First-principles data

When a (11-20)-oriented surface of magnesium platinum gallium germanide (Mg4Pt2GaGe) (P-6m2) (10.9 Å thin film) is calculated with DFT (PBEsol), the work function φ is 4.26 eV. We ran MS-PBEl on a (11-20)-oriented surface of hafnium nickel phosphide (HfNiP) (P63/mmc) (5.5 Å thin film) and found that its work function φ is 4.16 eV.